Calculated properties

orthorhombic MnZn2N3 (100) (Cmc21, No. 36), 9.4 Å film
functional: DFT-r2SCAN
remark: not the ground state
calculated bandgap: 0.3 eV

monoclinic Y2Sc3GaN6 (C2/m, No. 12)
functional: DFT-r2SCAN
formation energy from the elements: -1.7 eV/atom

4H-GeC (P63mc)
functional: DFT-HSE06
calculated widest gap in the density of states around E_F: 2.991 eV
calculated energy gap between occupied and unoccupied states: 2.991 eV

TaSn2 (P6422), (0001) surface, 7.4 Å film
functional: HSEsol+SOC
remark: doubtful: it includes the strain energy of another functional's geometry
surface energy σ: 1.5 J/m2

tetragonal In7P2As2Sb3 (I-4m2, No. 119), neutral As interstitial, 28-atom cell
functional: DFT-r2SCAN
maximum displacement of a host atom from its unrelaxed position: 1.739 Å

trigonal Mg6IrPd2 (P-3m1, No. 164), neutral missing Pd atom, 36-atom cell, from the pure elements
functional: DFT-PBEsol
defect formation energy: 2.0 eV

monoclinic ordered CdSe0.75Te0.25 (Pm, No. 6), neutral H at an interstitial site, 32-atom cell, from the pure elements
functional: r²SCAN+D3(BJ)
defect formation energy: 2.1 eV

tetragonal Cs2AgF5 (P4/mmm, No. 123)
functional: SevenNet-l3i5 (machine-learned potential)
remark: doubtful: it relaxed to a cell whose proportions differ from the given one's by over 8%
formation energy from the elements: -2.0 eV/atom

KCd2F5 (Immm)
functional: SevenNet-0 (machine-learned potential)
formation energy from the elements: -2.3 eV/atom

CaMgTi2O6 (R3), Ga substituting for Mg, 1 in 4
functional: PET-OMat-S (machine-learned potential)
energy of substitution: 2.7 eV

orthorhombic ordered PbS0.625Se0.375 (Pmm2, No. 25), neutral missing Pb atom (site 2 of 8), 32-atom cell
functional: HLE17
calculated widest gap in the density of states around E_F: 1.382 eV
calculated energy gap between occupied and unoccupied states: 0.000 eV

monoclinic Ta7PbW8 (C2/m, No. 12), close pair
functional: DFT-PBEsol
electronic density of states near the Fermi level (within about 0.4 eV): 0.623 states/eV per atom
energy of the pair relative to the two isolated defects: -0.260 eV

trigonal RhCo (10-10) (P-3m1, No. 164), 11.3 Å film
functional: DFT-HSE06
magnetization M: 1.5 μB per atom

monoclinic Au5Ga2Ge2 (C2/m, No. 12), Cd-on-Ga substitution, 1 in 6
functional: PET-OMat-S (machine-learned potential)
remark: doubtful: it relaxed to a cell whose proportions differ from the given one's by over 8%
energy of substitution: 0.1 eV

B2 zirconium cobalt (Pm-3m, No. 221)
functional: MVS
remark: not the ground state
electronic density of states near the Fermi level (within about 0.2 eV): 0.597 states/eV per atom
average Fermi velocity: 4.805 10⁵ m/s
spin polarization around the Fermi energy: 67.42 %
maximum atom-resolved spin moment: 1.479 μB

orthorhombic InGa3AlP5 (Imm2, No. 44)
functional: DFT-r2SCAN
calculated widest gap in the density of states around E_F: 1.702 eV
calculated energy gap between occupied and unoccupied states: 1.702 eV

orthorhombic RhPdAu7 (Imm2, No. 44)
functional: DFT-r2SCAN
formation energy from the elements: 0.0 eV/atom

tetragonal Pt3Ag (I4/mmm, No. 139), Pb-on-Ag substitution, 20% Pb
functional: DFT-HSE06
electronic density of states near the Fermi level (within about 0.4 eV): 0.776 states/eV per atom

ordered In0.5Ga0.5Te, Zn-on-In substitution in a sheet, 1 in 9
functional: DFT-r2SCAN
remark: doubtful
ionization potential (IP): 5.5 eV

cubic KRbLiHgF6 (F-43m, No. 216)
functional: DFT-r2SCAN
remark: doubtful: the cell and its end members may not have kept one structure
Rb2LiHgF6–K2LiHgF6 mixing energy (Fm-3m endmembers as reference): 1.451 meV atom⁻¹

monoclinic In3NPSb (Cm, No. 8), neutral missing In atom (site 5 of 6), 36-atom cell
functional: r²SCAN+D3(BJ)
electronic density of states near the Fermi level (within about 0.4 eV): 0.127 states/eV per atom

monoclinic Ti2NbRu6Al3 (C2/m, No. 12), neutral Al-on-Ti antisite defect, 24-atom cell, from the pure elements
functional: r²SCAN+rVV10
remark: doubtful: it includes the strain energy of another functional's geometry
defect formation energy: 0.6 eV

rhombohedral NbV2C2 (R-3m, No. 166), neutral missing C atom, 35-atom cell
functional: WC
electronic density of states near the Fermi level (within about 0.4 eV): 0.532 states/eV per atom

Bi2GeO5 (Cm), As substituting for O (site 3 of 4), 1 in 20
functional: DFT-r2SCAN
net spin magnetic moment per cell: 1 μB
maximum atom-resolved spin moment: 0.357 μB